Simulation summary

According to r²SCAN, UWB4 in Cmmm has a net moment of 0.00 μB per atom.
At the r²SCAN level, SnI2·2H2O in I-4m2 shows an electrons' least distance to the next band, among the states near their edge of 0.00 eV, a holes' least distance to the next band, among the states near their edge of 1.69 eV and a mean hole mass within the layers in r2SCAN of 0.09 mₑ.
According to r2SCAN+rVV10, Sr2LaN2 in P-3m1 has a density of 4.59 g/cm³, an energy above competing phases of 6 meV/atom, a cohesive energy of 4.60 eV/atom and a states at Fermi level of 0.17 per eV per atom.
At the HSE06 level, wurtzite thallium phosphide shows a density of 7.15 g/cm³.